Calculated properties

Calculations on ordered Hg0.25Cd0.75Se (space group P-43m, #215) (temperature: 300) with Boltzmann equation in PBEsol yield a mean width of the phonons, as a share of their frequency, at 300 K by the Boltzmann equation in PBEsol of 2.26 % and a share of the lattice thermal conductivity that is tunnelling between modes at 300 K by the Boltzmann equation in PBEsol of 4.56 %.